| crystal | space group | method | remark | formation energy [eV/atom] | lab value |
|---|---|---|---|---|---|
| InTe | Pm-3m | PET-MAD-S 1.6 (machine-learned potential) | - | -0.12 | InTe (I4/mcm): formation enthalpy = -17.2 kcal/mol (298 K) |
| strontium chromium hafnium oxide (Sr2CrHfO6) | Fm-3m | DFT (r2SCAN) | - | -3.19 | - |
| PbGe4S5 | I4/mmm | DFT (PBEsol) | - | -0.28 | - |
| Ge2Ga2S5 | P-3m1 | rev-vdW-DF2 | - | -0.50 | - |
| TaSiCSn | P3m1 | MACE-MPA-0 (machine-learned potential) | - | 0.22 | - |
| Ca3Y3Sn2 | Pmmm | revPBE | doubtful: it includes the strain energy of another functional's geometry | -0.32 | - |
| intermetallic AlNi2Cu2 | R-3m | PET-OMat-S (machine-learned potential) | - | -0.14 | - |
| HfTiSiGe | Pm | TPSS | - | -0.53 | - |
| intermetallic BaMnAu2 | P4/mmm | DFT (PBEsol) | - | -0.14 | - |
| GeHf2O6 | C2 | MACE-MPA-0 (machine-learned potential) | - | -2.90 | - |
| In2BSb3 | I-4m2 | DFT-LDA | - | 0.28 | - |
| scandium chromium boride (ScCrB2) | P63/mmc | DFT (PBE) | - | -0.37 | - |